RPBE//rev-vdW-DF2 gives the decomposition of chemisorbed or physisorbed PF2 to surface-bound PF and F on Al/Co-terminated CoAl(110) an E_TS − E_IS, with the adsorbed reactant as initial state of 0.33 eV.
r2SCAN+rVV10//rev-vdW-DF2 predicts that the reaction C2H4* → CH2CH* + H* on Co(0001) (remark: the same calculation in rev-vdW-DF2 missed its lab check) has an E_TS − E_IS, with the adsorbed reactant as initial state of 0.65 eV and an apparent activation energy relative to the gas-phase reactant of -0.68 eV.
RPBE//rev-vdW-DF2 predicts that the surface reaction Ru(CH2CHCHCH2)(CO)3_ads → Ru(CO)3_ads + CH2CHCHCH2_ads over Ru(0001) has an E_TS − E_IS, with the adsorbed reactant as initial state of 0.30 eV and an apparent activation energy relative to the gas-phase reactant of -1.31 eV.
rev-vdW-DF2 predicts that the dissociation of Ta(NH3)* into Ta(NH2)* and H* on N-terminated ε-TaN(10-11) (remark: this method missed its lab check; the barrier may be too low, as DFT didn't follow the whole path) has an E_TS − E_IS, with the adsorbed reactant as initial state of 0.34 eV.